## silicon (Si), point defect Hᵢ, in the most stable geometry along its diffusion pathway
DFT-PBEsol results
remark: the same calculation in r2SCAN missed its lab check
relaxation volume (charge -1, Fermi level at the valence band top): -0.8 Å³
relaxation volume (charge -1, Fermi level at the conduction band bottom): 2.2 Å³

## Al₂Ca (No. 227), aluminum-on-calcium-site plus calcium monovacancy pair
RPBE + transition-state theory with r2SCAN vibrations results
remark: the same calculation in r2SCAN missed its lab check on diffusion in compounds
log10 of the defect's own diffusion coefficient in cm²/s at 300 °C: -11.5

## free-standing (110) slab of tetragonal (P42/nmc) ZrO₂ with 8 cation layers, each surface loses 2 O per 26 Å² cell and gains 2 F per O lost, hkl referred to a 3.6 × 3.6 × 5.2 Å cell
r2SCAN+rVV10 results
remark: not checked against measurements; it may have no barrier to the lower form; only metastable; the k-mesh can miss a band edge
electron affinity (from the bulk band edge, mean of both faces): 3.63 eV

## gas-phase reaction Co(CO)2(NO)(OH2) → Co(CO)2(NO) + H2O
ωB97M-V//PBE0-D3(BJ) results
remark: this method missed its lab check; spin-contaminated
bond dissociation enthalpy at 298 K: 52.5 kJ/mol
Gibbs energy of reaction at 298 K and 1 bar: 13 kJ/mol
Gibbs energy of reaction at 500 K and 1 bar: -15 kJ/mol
Gibbs energy of reaction at 700 K and 1 bar: -42 kJ/mol

## perovskite-type SrTiO₃ in which tin replaces 6 of the titanium atoms in 8 formula units, P21, one SQS, σ_ij = 0
DFT-PBEsol results
remark: not checked against measurements
lowest zone-center optical phonon (40-atom cell, no LO-TO splitting): 71 cm-1
highest zone-center optical phonon (40-atom cell, no LO-TO splitting): 756 cm-1

## zinc blende silicon carbide, point defect Al_C, defect charge +1, spin magnetic moment 2 μ_B
DFT-HSE06 results
remark: rough, as its electronic state depends on the k-points
distance from Al to Si (the nearest Si): 2.23 Å
stretching force constant between Al and Si (the nearest Si): 14.2 eV/Å²
distance from Al to Si (the 2nd to 4th nearest Si): 2.23 Å
stretching force constant between Al and Si (the 2nd to 4th nearest Si): 12.6 eV/Å²

## amorphous InGaZnO₄ with a low mass density of 5.24 g cm⁻³, O atom (bonded to 2 Ga and 2 Zn; 3.98 Å from the defect) at interstitial H (charge -1; as a hydroxyl; nearest metals In at 2.4 Å, In at 2.5 Å, Zn at 2.6 Å, Zn at 2.8 Å and Ga at 3.1 Å)
DFT-r2SCAN results
remark: not checked against measurements; a learned potential made the glass; metals trap two of the electrons, and in HSE06 such forms are almost never as stable as charge +1; includes a lasting rearrangement of the glass; without the cell's charged background, about 0.2 eV higher per unit of positive charge; with the core hole its sign may differ
initial-state O 1s binding-energy shift (relative to its element's mean in the defect-free film): -0.22 eV
initial-state O 1s binding-energy shift (relative to the same atom without the defect): 0.15 eV

## amorphous oxide with a metal composition of In:Ga:Zn = 2:1:1, In atom (bonded to 6 O; 3.76 Å from the defect) at an O vacancy holding one H (charge +1; as H on metal; the missing O was bonded to 1 In, 1 Ga and 1 Zn; nearest metals Zn at 1.7 Å, In at 2.1 Å, Ga at 2.5 Å, Ga at 3.0 Å and Zn at 3.6 Å)
HSE06 on r2SCAN geometries results
remark: such values missed their lab check, which had only other elements; a learned potential made the glass; includes a lasting rearrangement of the glass
quadrupole coupling C_Q of ¹¹⁵In: -217 MHz

## a-Al₂O₃ (7.2 OH/nm²), bis(cyclopentadienyl)ruthenium adsorbed, cell footprint 1.11 nm²
ωB97M-V//r2SCAN+rVV10 results
remark: not checked against measurements; one patch of a glass that a learned potential made; the slab has a lower form
molecular adsorption energy (negative if bound): -0.96 eV

## decomposition of surface-bound RhCl₂ to surface-bound RhCl and Cl on Rh(111) with 15.9 coadsorbed Si atoms per nm², 1.01 nm² of surface per periodic cell
r2SCAN+rVV10//rev-vdW-DF2 results
remark: this method puts whole depositions too far uphill; a bond is so stretched that an adsorbate may be little more than its pieces; the slab's lower magnetic state isn't used
reaction energy (each species adsorbed separately): 0.04 eV

## Ba₂Bi₃ (No. 71), structure optimized with r2SCAN, axes chosen so that c > b > a
DFT-HSE06 results
remark: without dispersion, so weakly bound layers or chains may lie too far apart
ballistic conductance per area (across the (111) plane): 0.286 ×10¹⁵ S/m²

## gas-phase reaction Ru(C2H5)Cp(CO) + SiH(OSiH3)3 → RuH(Si(OSiH3)3)(C2H5)Cp(CO), second reactant: a molecular model of a hydride; surface modeled: silica
ωB97X-D3(BJ) results
remark: the bond is only partly broken in the product
Hirshfeld charge on the Ru in the product: 0.31 e